Simulation summary

Q: What does r²SCAN+rVV10 give for a (11-1)-oriented monoclinic ordered BeSnAs<sub>1.5</sub>P<sub>0.5</sub> surface (C2)?
A: The surface energy is 1.00 J/m2.

Task: estimate the r²SCAN result for a (310)-oriented tetragonal ordered Hf<sub>0.8</sub>Zr<sub>0.2</sub>N surface (I4/m).
Answer: surface energy 1.63 J/m2

Task: estimate the r²SCAN+D4 result for a (001)-oriented monoclinic hafnium trisulphide surface (P2<sub>1</sub>/m).
Answer: surface energy 0.13 J/m2

Q: What does r²SCAN give for the (10-11) surface of CaZn2N2 (P-3m1)?
A: The surface energy is 0.94 J/m2.